DFT results

Q: What does rev-vdW-DF2 give for the gas–solid reaction WF6(g) + 2 NH3(g) -> W(s) + N2(g) + 6 HF(g) (remark: this method missed its lab check, putting depositions too far uphill)?
A: The ZPE-uncorrected reaction energy (electronic energies only) is 4.44 eV, the Gibbs free energy change at 200 °C for gaseous reactants and products each at 1 bar is 1.53 eV, the Gibbs free energy change at 300 °C for gaseous reactants and products each at 1 bar is 0.98 eV and the Gibbs free energy change at 400 °C for gaseous reactants and products each at 1 bar is 0.42 eV.

Q: What does RPBE//rev-vdW-DF2 give for the reaction Ru(hfac)2(CO)2(g) + 8 chd(g) → Ru(s) + 9 C6H6(g) + 6 CO(g) + 12 HF(g) (chd: 1,3-cyclohexadiene, hfac: hexafluoroacetylacetonate) (remark: this method missed its lab check, putting depositions too far uphill)?
A: The ZPE-uncorrected reaction energy (electronic energies only) is -5.52 eV, the Gibbs free energy change at 200 °C for gaseous reactants and products each at 1 bar is -19.20 eV, the Gibbs free energy change at 300 °C for gaseous reactants and products each at 1 bar is -21.82 eV and the Gibbs free energy change at 400 °C for gaseous reactants and products each at 1 bar is -24.43 eV.